DFT results

With harmonic transition-state theory on optB88-vdW//rev-vdW-DF2, we obtain for the COOH* → CO2* + H* step on ruthenium/silicon-terminated CsCl-type RuSi(110) (remark: the same calculation in rev-vdW-DF2 missed its lab check on barriers) a log10 of the forward rate constant in s⁻¹ (200 °C) of 3.9, a log10 of the forward rate constant in s⁻¹ (300 °C) of 5.4, a log10 of the forward rate constant in s⁻¹ (400 °C) of 6.6 and a log10 of the backward rate constant in s⁻¹ (300 °C, per site at unit coverages) of 2.2. Calculations on NH3* + Br* → NH2* + HBr* on Mo(110) (3.6 Br/nm² precoverage) (in-plane cell area 1.12 nm²) with harmonic transition-state theory on r2SCAN+rVV10//rev-vdW-DF2 (remark: the same calculation in rev-vdW-DF2 missed its lab check on clean surfaces' barriers) yield a log10 of the forward rate constant in s⁻¹ (200 °C, per site at unit coverages) of -6.5, a log10 of the forward rate constant in s⁻¹ (300 °C, per site at unit coverages) of -3.2, a log10 of the forward rate constant in s⁻¹ (400 °C, per site at unit coverages) of -0.9 and a log10 of the backward rate constant in s⁻¹ (300 °C, per site at unit coverages) of 10.3. With harmonic transition-state theory on RPBE//rev-vdW-DF2, we obtain for the surface reaction CH3O_ads → CH3_ads + O_ads on NiSi(111), Ni/Si termination a log10 of the forward rate constant in s⁻¹ (200 °C) of -3.0, a log10 of the forward rate constant in s⁻¹ (300 °C) of -0.1, a log10 of the forward rate constant in s⁻¹ (400 °C) of 2.0 and a log10 of the backward rate constant in s⁻¹ (300 °C, per site at unit coverages) of -11.3. With harmonic transition-state theory on rev-vdW-DF2, we obtain for the reaction CNH2* → CNH* + H* on Si-terminated PtSi(011) (axes b < a < c) (remark: this method missed its lab check on barriers; the surface itself rearranges) a log10 of the forward rate constant in s⁻¹ (200 °C) of 5.0, a log10 of the forward rate constant in s⁻¹ (300 °C) of 6.5 and a log10 of the forward rate constant in s⁻¹ (400 °C) of 7.5. Calculations on AlI* → Al* + I* on Cu(111) with harmonic transition-state theory on rev-vdW-DF2 (remark: this method missed its lab check on barriers; an earlier saddle may be higher) yield a log10 of the forward rate constant in s⁻¹ (200 °C) of 9.9, a log10 of the forward rate constant in s⁻¹ (300 °C) of 10.4, a log10 of the forward rate constant in s⁻¹ (400 °C) of 10.7, a log10 of the backward rate constant in s⁻¹ (300 °C, per site at unit coverages) of 12.1 and a log10 of the reaction probability per collision from the gas (300 °C) of 0.0. Calculations on the reaction TiCl* → Ti* + Cl* on Si-terminated C54-TiSi2(111) precovered with 8.8 Si per nm² (in-plane cell area 1.36 nm²) with harmonic transition-state theory on optB88-vdW//rev-vdW-DF2 (remark: the same calculation in rev-vdW-DF2 missed its lab check on clean surfaces' barriers) yield a log10 of the forward rate constant in s⁻¹ (200 °C) of 0.5, a log10 of the forward rate constant in s⁻¹ (300 °C) of 2.5, a log10 of the forward rate constant in s⁻¹ (400 °C) of 3.9 and a log10 of the backward rate constant in s⁻¹ (300 °C, per site at unit coverages) of 10.7. Calculations on the reaction Al(CH2CHCH2)I* → AlI* + CH2CHCH2* on Al/Ir-terminated IrAl(110) with harmonic transition-state theory on rev-vdW-DF2 (remark: this method missed its lab check on barriers) yield a log10 of the forward rate constant in s⁻¹ (200 °C) of 9.0, a log10 of the forward rate constant in s⁻¹ (300 °C) of 9.7, a log10 of the forward rate constant in s⁻¹ (400 °C) of 10.1 and a log10 of the backward rate constant in s⁻¹ (300 °C, per site at unit coverages) of 5.9. Calculations on the reaction Si3H8* + Br* → SiH3SiH2SiH2* + HBr* on Si-terminated ZrSi2(021) (axes c < a < b) with harmonic transition-state theory on rev-vdW-DF2 (remark: this method missed its lab check on barriers; a pose with a barely broken bond is lower) yield a log10 of the forward rate constant in s⁻¹ (200 °C, per site at unit coverages) of -5.2, a log10 of the forward rate constant in s⁻¹ (300 °C, per site at unit coverages) of -2.0 and a log10 of the forward rate constant in s⁻¹ (400 °C, per site at unit coverages) of 0.2. Calculations on W(CH2)(CH3)(ads) → W(CH3)(ads) + CH2(ads) on W(110) with harmonic transition-state theory on RPBE//rev-vdW-DF2 yield a log10 of the forward rate constant in s⁻¹ (200 °C) of 10.6, a log10 of the forward rate constant in s⁻¹ (300 °C) of 11.3, a log10 of the forward rate constant in s⁻¹ (400 °C) of 11.8 and a log10 of the backward rate constant in s⁻¹ (300 °C, per site at unit coverages) of 7.6. With harmonic transition-state theory on rev-vdW-DF2, we obtain for the step Al(C2H5)3(ad) + [Ni(tmeda)Cl2](ad) → Al(C2H5)3Cl(ad) + [Ni(tmeda)Cl](ad) at the Al/Ni-terminated (110) face of NiAl (tmeda: tetramethylethylenediamine) (remark: this method missed its lab check on barriers; only an estimate, as no saddle converged; further bonds break past the saddle) a log10 of the forward rate constant in s⁻¹ (200 °C, per site at unit coverages) of 7.0, a log10 of the forward rate constant in s⁻¹ (300 °C, per site at unit coverages) of 7.9, a log10 of the forward rate constant in s⁻¹ (400 °C, per site at unit coverages) of 8.5 and a log10 of the backward rate constant in s⁻¹ (300 °C, per site at unit coverages) of 1.4. Calculations on the reaction W(CH3)6* + H* → W(CH3)5* + CH4* on Si-terminated tetragonal WSi2(112) with harmonic transition-state theory on optB88-vdW//rev-vdW-DF2 (remark: the same calculation in rev-vdW-DF2 missed its lab check on barriers) yield a log10 of the forward rate constant in s⁻¹ (200 °C, per site at unit coverages) of 1.5, a log10 of the forward rate constant in s⁻¹ (300 °C, per site at unit coverages) of 3.3, a log10 of the forward rate constant in s⁻¹ (400 °C, per site at unit coverages) of 4.6 and a log10 of the backward rate constant in s⁻¹ (300 °C, per site at unit coverages) of -5.1. With harmonic transition-state theory on RPBE//rev-vdW-DF2, we obtain for the elementary step RhCl(CO)2* + H* → Rh(CO)2* + HCl* on Rh(111) (remark: no saddle, and the path may rise further) a log10 of the forward rate constant in s⁻¹ (200 °C, per site at unit coverages) of 1.2, a log10 of the forward rate constant in s⁻¹ (300 °C, per site at unit coverages) of 3.8, a log10 of the forward rate constant in s⁻¹ (400 °C, per site at unit coverages) of 5.5 and a log10 of the backward rate constant in s⁻¹ (300 °C, per site at unit coverages) of 13.0.